Calculated properties

According to r²SCAN, In at the Σ11 (332)[1-10] symmetric tilt grain boundary in bcc Mo (substituting for Mo 0.7 Å from the boundary plane, one solute atom per 0.93 nm²) (remark: this method missed its lab check) has a solute segregation energy, referenced to a substitutional site in bulk Mo (negative values favour segregation) of -0.39 eV.

According to r2SCAN+rVV10, the etch step HCl(g) → Cl (on 1 Ga) + H (on 1 As) (HCl splitting its H-Cl bond, starting over Ga and As) on clean In0.5Ga0.5As(110) surface (cell area 1.46 nm²) (remark: its k-points omit Γ, so the gap may be too wide; the alloy is an ordered stand-in) has a vacuum-aligned HOMO level of the starting slab of -5.39 eV and a vacuum-referenced lowest unoccupied eigenvalue of the slab prior to the step of -3.75 eV.

According to binary-encounter-Bethe (BEB) theory on Hartree-Fock orbitals with an ωB97M-V threshold, gaseous GaH(NMe3) (name: hydrido(trimethylamine)gallium) (remark: not checked against measurements) has a total electron impact ionisation cross-section at 8 eV of 0.395 Å², a total electron impact ionisation cross-section at 10 eV of 1.23 Å², a total electron impact ionisation cross-section at 12 eV of 2.04 Å², a total electron impact ionisation cross-section at 15 eV of 3.30 Å², a total electron impact ionisation cross-section at 20 eV of 6.17 Å² and a total electron impact ionisation cross-section at 30 eV of 10.4 Å².

According to HSE, an iridium interstitial in gallium nitride GaN (N↑ − N↓ equivalent to 0 μB at q = +1 and 1 μB at q = 0) (remark: a lower electronic state was found; such barriers missed their lab check, and real ones can be far lower) has a classical activation energy for electron capture at charge +1, from the CC diagram of 0.01 eV, a Marcus barrier for electron capture in charge state +1 of 0.00 eV and a Marcus hole-capture barrier, q = 0 of 0.31 eV.

At the HSE06-D3(BJ)//r2SCAN+rVV10 with a ωB97M-V cluster correction level, the reaction H* + H* → H2(g) (recombinative desorption) with one atom from each of two neighbouring top atoms that aren't dimerised (GeH-H and GeH-H) on hydrogen-passivated germanium (001) surface with 2×1 periodicity (2.56 nm² supercell) (remark: not checked against measurements) shows a net reaction energy to the desorbed, separated products of 0.06 eV, a reaction energy with products still adsorbed of 0.04 eV and a desorption energy of the volatile product of 0.02 eV.

According to r2SCAN+rVV10, the band of the bend of SiH bonded to Ge and two Si (2 modes per cell) at the reacting site after the step SiH4(g) → SiH3* + H* (at the two atoms of one dimer (bare Si and bare Si)) on clean Si0.75Ge0.25(001)-2×1 (2.4 nm² surface cell) (remark: not checked against measurements; this method's intensities are noisy on Si and Ge, and weak ones by twofold or more; the product may have lower forms) has an IR band intensity per simulation cell (electric field along the surface normal) of 0.4 km/mol.

According to optB88-vdW//rev-vdW-DF2, CHCHCO adsorbed on the Co(0001) surface (remark: the same calculation in rev-vdW-DF2 missed its lab check) has an energy of formation from CH4(g), H2O(g) and H2(g) of 3.56 eV.

At the r2SCAN+rVV10 level, the reaction [C4H10O2Si]H* + Hf(NMe2)4 → [C4H10O2Si]Hf(NMe2)3* + HNMe2 (Hf(NMe2)4 = tetrakis(dimethylamido)hafnium) at a full inhibitor layer of butyltrihydroxysilane (bound by Si(nBu)(OH)3 + H* → SiC4H11O2* + H2O; 2.8 per nm²) on amorphous SiO2 with 4.1 OH per 100 Å² of surface (surface cell area 1.45 nm²) (remark: not checked against measurements; one patch of a glass that a learned potential made; the slab has a lower form) shows a reaction energy with the products still adsorbed, referenced to the separated reactants of -2.03 eV and an overall energy change of reaction from isolated reactants to isolated products of -1.31 eV.